ωB97X-D3(BJ) run on gaseous W(CO)5(NMe3)⁺, doublet, cation of: pentacarbonyl(trimethylamine)tungsten finished: Hirshfeld charge on the W atom = 0.17 e, least positive Hirshfeld charge on one carbonyl ligand = 0.08 e, most positive Hirshfeld charge on one carbonyl ligand = 0.10 e, Hirshfeld charge on the trimethylamine ligand = 0.38 e, Hirshfeld spin population on the W atom = 0.63, lowest Hirshfeld spin population on one carbonyl ligand = 0.06
ωB97X-D3(BJ) run on gaseous WCl5(OSiMe3)⁻, doublet, anion of: pentachloro(trimethylsiloxo)tungsten finished: Hirshfeld charge on the W atom = 0.51 e, least positive Hirshfeld charge on one Cl atom = -0.28 e, most positive Hirshfeld charge on one Cl atom = -0.24 e, Hirshfeld charge on the trimethylsiloxo ligand = -0.20 e, Hirshfeld spin population on the W atom = 0.77, lowest Hirshfeld spin population on one Cl atom = -0.01
ωB97X-D3(BJ) run on gaseous W(C2Me2)(CO)5⁻, doublet, in loosely held pieces, anion of: (2-butyne)pentacarbonyltungsten finished: Hirshfeld charge on the W atom = 0.00 e, Hirshfeld spin population on the W atom = 0.24